DFT results

| crystal | symmetry | system | method | remark | result |
|---|---|---|---|---|---|
| beta-Ga2O3 | C2/m, no. 12 | Hf(Ga)–O(i) center, net charge +1, Ga and O sites with Ga–O bond lengths of 1.94–2.07 Å (×6) and 1.84–1.94 Å (×3) respectively | r²SCAN | - | Bader charge of O (one atom 1.1 Å from the defect's centre) -0.67 e; Bader charge of O (one atom 1.5 Å from the defect's centre) -0.79 e; Bader charge of O (mean over 2 atoms 2.2 Å from the defect's centre) -1.31 e; Bader charge of O (mean over 2 atoms 2.6 Å from the defect's centre) -1.31 e; Bader charge of Ga (one atom 2.6 Å from the defect's centre) 1.96 e; Bader charge of Ga (one atom 2.8 Å from the defect's centre) 1.92 e |
| clean CoSi2(111) surface with Si–Co–Si trilayer termination | - | O atom (in O3Ru; bonded to Ru, and to Si and Co of the surface) of reacted RuO4 (split into O3Ru (on Co and Si) and O (on Co and Si)), 0.91 nm⁻² coverage | r2SCAN on r2SCAN+rVV10 geometries | other products may be lower | Bader charge of O (ground state) -1.24 e; Bader charge of O (with the core hole, counting its charge) -0.83 e; adsorbate's gain of Bader electrons with the core hole (which overstates the charge transfer) 0.69 |
| 0.5 ML O(3-fold hollow)/Mo(110)-(2×1) | - | O atom (in C4H9O; bonded to C, and to 2 Mo of the surface) of reacted Hf(OtBu)4 (split into C12H27HfO3 (on O) and C4H9O (on Mo)), 0.55 nm⁻² coverage | r2SCAN on r2SCAN+rVV10 geometries | other products may be lower | Bader charge of O (ground state) -1.12 e; Bader charge of O (with the core hole, counting its charge) -0.73 e; adsorbate's gain of Bader electrons with the core hole (which overstates the charge transfer) 0.51 |
| amorphous HfO2 with 6.7 F atoms/nm² | - | O atom (bonded to H and C; donating an H bond to F) of intact adsorbed acetic acid, 0.84 nm⁻² coverage | r2SCAN on r2SCAN+rVV10 geometries | one small patch, and a learned potential made the glass; the surface is metastable, as it has a lower form; at best metastable, as a reacted form is lower; a bond of the surface opens | Bader charge of O (ground state) -1.23 e; Bader charge of O (with the core hole, counting its charge) -0.72 e; adsorbate's gain of Bader electrons with the core hole (which overstates the charge transfer) 0.14 |
| bixbyite In2O3 | Ia-3, no. 206 | Mo(In)–O(i) center, defect charge +3, In site with CN = 6, host d(In–O) = 2.13–2.23 Å | r²SCAN | - | Bader charge of O (one atom 2.9 Å from the defect's centre) -1.20 e; Bader charge of In (one atom 3.1 Å from the defect's centre) 1.94 e; Bader charge of In (one atom 3.2 Å from the defect's centre) 1.95 e; Bader charge of In (one atom 3.4 Å from the defect's centre) 1.94 e; Bader charge of O (one atom 3.5 Å from the defect's centre) -1.27 e; Bader charge of O (mean over 2 atoms 3.6 Å from the defect's centre) -1.27 e |
| zircon-type HfSiO4 | - | Y(Hf)–Vac(O) center, charge -1, atom: O with 1 Si at 1.61 Å, 1 Hf at 2.18 Å and 1 Y at 2.24 Å, 2.2 Å from the defect | r²SCAN | - | Bader charge of O (ground state) -1.50 e; change in the Bader charge of O (from the perfect crystal) -0.02 e |
| α-cristobalite SiO2(101) surface carrying 4.9 Si-H per nm² | - | surface O atom (bonded to Si, and to O of the adsorbate; 1.3 Å below the adsorbate-free surface's top heavy atom) beside adsorbed atomic O, 0.61 nm⁻² coverage | r2SCAN on r2SCAN+rVV10 geometries | at best metastable, as a reacted form is lower; a bond of the surface opens | Bader charge of O (ground state) -0.83 e |
| monoclinic ZrO2 | - | Y(Zr)–Y(Zr) center, charge 0, atom: O with 1 O at 1.49 Å, 2 Zr at 2.24 to 2.26 Å and 1 Y at 2.34 Å, 2.3 Å from the defect | r²SCAN | - | Bader charge of O (ground state) -0.75 e; change in the Bader charge of O (from the perfect crystal) 0.55 e |
| HfZrO4 | Pc | C on O's site next to Sr on Hf's site, polar orthorhombic phase, Hf and Zr in alternate (001) planes, charge 0, on the O site with 2 Zr at 2.04 to 2.16 Å and 1 Hf at 2.13 Å | r²SCAN | - | Bader charge of O (one atom 2.8 Å from the defect's centre) -1.23 e; Bader charge of O (one atom 2.9 Å from the defect's centre) -1.33 e; Bader charge of O (one atom 3.0 Å from the defect's centre) -1.34 e; Bader charge of O (one atom 3.1 Å from the defect's centre) -1.30 e; Bader charge of O (one atom 3.3 Å from the defect's centre) -1.32 e; Bader charge of O (one atom 3.7 Å from the defect's centre) -1.34 e |
| amorphous Si3N4 with surface densities of 4.3 F per nm² and 4.3 NH per nm² | - | O atom (in CO; bonded to C) of reacted CO (inserted into a surface Si-N bond), 0.86 nm⁻² coverage | r2SCAN on r2SCAN+rVV10 geometries | one small patch, and a learned potential made the glass; the surface is metastable, as it has a lower form; other products may be lower | Bader charge of O (ground state) -1.18 e; Bader charge of O (with the core hole, counting its charge) -0.68 e; adsorbate's gain of Bader electrons with the core hole (which overstates the charge transfer) 0.48 |
| clean (110) surface of InP | - | O atom (bonded to Ru, and to P of the surface; one of 2 alike) of intact adsorbed RuO4, 0.68 nm⁻² coverage | r2SCAN on r2SCAN+rVV10 geometries | partly dissociated, with a bond stretched by over 18%; at best metastable, as a reacted form is lower | Bader charge of O (ground state) -1.31 e; Bader charge of O (with the core hole, counting its charge) -0.83 e; adsorbate's gain of Bader electrons with the core hole (which overstates the charge transfer) 0.40 |
| zircon (ZrSiO4) | - | N(O)–Vac(O) center, defect charge of +3 | r²SCAN | - | Bader charge of O (one atom 3.8 Å from the defect's centre) -1.48 e; Bader charge of O (mean over 2 atoms 4.0 Å from the defect's centre) -1.46 e; Bader charge of O (one atom 5.3 Å from the defect's centre) -1.61 e |
| TiN(111), with a full layer of NH in the places of the next N | - | O atom (bonded to 2 O, and to Ti of the surface) of intact adsorbed O3, coverage 1.08 per nm² | r2SCAN on r2SCAN+rVV10 geometries | an idealized termination; at best metastable, as a reacted form is lower; a bond of the surface opens | Bader charge of O (ground state) -0.16 e; Bader charge of O (with the core hole, counting its charge) -0.13 e; adsorbate's gain of Bader electrons with the core hole (which overstates the charge transfer) 0.84 |
| Ru(0001)-(2×2) with 0.25 ML of O in hcp sites | - | surface O atom (bonded to 3 Ru, and to Mo of the adsorbate; 0.2 Å above the adsorbate-free surface's top heavy atom) beside intact adsorbed Mo(NtBu)2(NMe2)2, 0.57 nm⁻² coverage | r2SCAN on r2SCAN+rVV10 geometries | - | Bader charge of O (ground state) -1.00 e; Bader charge of O (with the core hole, counting its charge) -0.72 e |
| OH-terminated amorphous InGaZnO4 (6.9 OH nm⁻²) | - | O atom (in C6H19N3OTa; bonded to H and Ta) of the adsorbed product of the step O-Ta(NMe2)4* + H2O → O-Ta(NMe2)3(OH)* + HNMe2 (earlier: Ta(NMe2)5 binds at O-H and loses NMe2 as HNMe2), 0.86 nm⁻² coverage | r2SCAN on r2SCAN+rVV10 geometries | one small patch, and a learned potential made the glass; the surface is metastable, as it has a lower form; the product may have lower forms | Bader charge of O (ground state) -1.24 e; Bader charge of O (with the core hole, counting its charge) -0.75 e; adsorbate's gain of Bader electrons with the core hole (which overstates the charge transfer) 0.21 |
| hexagonal GeO2 | - | F(O)–Y(Ge) center, defect charge of 0 | r²SCAN | - | Bader charge of O (one atom 2.5 Å from the defect's centre) -1.29 e; Bader charge of Ge (one atom 2.7 Å from the defect's centre) 2.52 e; Bader charge of O (one atom 2.7 Å from the defect's centre) -1.30 e; Bader charge of O (one atom 2.8 Å from the defect's centre) -1.29 e; Bader charge of O (one atom 2.9 Å from the defect's centre) -1.28 e; Bader charge of O (one atom 3.1 Å from the defect's centre) -1.25 e |
| o-phase Hf0.5Zr0.5O2 MIM stack with TiN(111) as both electrodes | - | O atom (bonded to 1 Zr at 2.02 Å and 3 Ti at 2.07 to 2.12 Å; 2.9 Å from the defect's centre; 1.1 Å outside the electrode's outer plane that the polarization points towards) at Cl on O's site (1.6 Å into the orthorhombic Hf0.5Zr0.5O2 from the electrode's outer plane that the polarization points towards) in a stack | r²SCAN | one small model of the interface; includes a wider rearrangement of the stack; atoms move off their sites; the stack's own moments are left out | Bader charge of O (ground state) -1.37 e |
| hexagonal La2O3(0001) hydroxylated to 10.0 OH groups/nm² | - | surface O atom (bonded to 2 H and 2 La; donating 2 H bonds to O; 0.2 Å above the adsorbate-free surface's top heavy atom) beside reacted SiH2I2 (split into H2ISi (on O) and I (on La)), 0.83 nm⁻² coverage | r2SCAN on r2SCAN+rVV10 geometries | one of several forms of this termination; the surface is metastable, as it has a lower form; other products may be lower | Bader charge of O (ground state) -1.37 e |
| hydroxylated anatase TiO2(001), with 4.7 terminal OH per nm² | - | surface O atom (bonded to 2 Ti, and to Ti of the adsorbate; 1.1 Å below the adsorbate-free surface's top heavy atom) beside the adsorbed product of the step O-H* + Ti(OMe)4 → O-Ti(OMe)3* + MeOH, coverage 0.78 per nm² | r2SCAN on r2SCAN+rVV10 geometries | the real surface's full reconstruction is left out; the product may have lower forms | Bader charge of O (ground state) -1.17 e; Bader charge of O (with the core hole, counting its charge) -0.76 e |
| Mo(110)/m-HfO2(010)/Mo(110) stack with 5.6 extra O atoms per nm² | - | O atom (bonded to 1 Mo at 1.93 Å and 1 Hf at 1.98 Å with an angle of 111°; 2.4 Å from the defect's centre; 2.0 Å into the monoclinic HfO2(010) from the electrode's outer plane) at interstitial H (4.1 Å into the monoclinic HfO2(010) from the electrode's outer plane) in a stack | r²SCAN | one small model of the interface; includes a wider rearrangement of the stack; atoms move off their sites | Bader charge of O (ground state) -1.19 e; gain of electrons on the atom with a core hole (in the bands within about 1 eV of the Fermi level) -0.03 |
| amorphous Ta2O5 with 4.7 OH per nm² | - | surface O atom (bonded to 2 Ta, and to Al of the adsorbate; 2.5 Å below the adsorbate-free surface's top heavy atom) beside the adsorbed product of the step O-H* + O-AlMe2* → (O)2AlMe* + CH4 (earlier: AlMe3 monomer binds at O-H and loses Me as CH4), coverage 0.79 per nm² | r2SCAN on r2SCAN+rVV10 geometries | one small patch, and a learned potential made the glass; the surface is metastable, as it has a lower form; the product may have lower forms | Bader charge of O (ground state) -1.31 e; Bader charge of O (with the core hole, counting its charge) -0.79 e |
| hydroxyl-terminated α-Al2O3(0001) at a bridging OH coverage of 15.3 nm⁻² | - | surface O atom (bonded to H and 2 Al, and to Al of the adsorbate; donating 2 H bonds to O; 0.1 Å above the adsorbate-free surface's top heavy atom) beside intact adsorbed AlH3(NEtMe2), 0.73 nm⁻² coverage | r2SCAN on r2SCAN+rVV10 geometries | - | Bader charge of O (ground state) -1.56 e; Bader charge of O (with the core hole, counting its charge) -1.14 e |
| wurtzite BeO | P63mc | B on Be's site next to interstitial H, charge -2 | r²SCAN | - | Bader charge of O (one atom 4.2 Å from the defect's centre) -1.69 e |
| bare Si(111), with adatoms and rest atoms (2×2) | - | O atom (bonded to H and C; donating an H bond to O) of intact adsorbed acetylacetone (enol), coverage 0.65 per nm² | r2SCAN on r2SCAN+rVV10 geometries | the real surface's full reconstruction is left out; at best metastable, as a reacted form is lower | Bader charge of O (ground state) -1.20 e; Bader charge of O (with the core hole, counting its charge) -0.77 e; adsorbate's gain of Bader electrons with the core hole (which overstates the charge transfer) 0.31 |